Within PBEsol on HSE06 geometries, Au on C's site in C (Fd-3m) (charge 0, spin 3/2, about Td symmetry) is found to have a net spin on all the Au atoms of 0.62 electrons and a net spin on all the C atoms of 2.37 electrons.

Within DD-PBE0 on HSE06 geometries, a substitutional gold atom neighboring the vanadium interstitial in Si (+1 charge state, S = 1/2, near-C2v symmetry) (remark: the ground state is unsure; may be spin-contaminated) is found to have a net spin on all the Au atoms of -0.22 electrons, a net spin on all the Si atoms of -0.58 electrons and a net spin on all the V atoms of 1.80 electrons.